Compound & Symmetry & System & Method & Remark & E$_{form}$ [eV] \\
\hline
BiSb$_7$ & R3m & neutral V$_{Sb}$ defect (site 2 of 3), 32-atom simulation cell, Sb-rich chemical potentials & PBE+D3(BJ) & doubtful: it includes the strain energy of another functional's geometry & 2.0 \\
Zn$_4$S$_3$Se & Amm2 & neutral V$_{Se}$ defect, relative to the pure elements, supercell of 48 atoms & r²SCAN & - & 3.6 \\
TiNb$_2$MoN$_4$ & P-3m1 & neutral Nb$_{Mo}$ defect, relative to the pure elements, supercell of 32 atoms & PBE & doubtful: it includes the strain energy of another functional's geometry & -1.3 \\
Cu$_2$ClBr & P2$_1$3 & neutral Br$_{Cl}$ defect, relative to the pure elements, supercell of 32 atoms & AM05 & - & 0.2 \\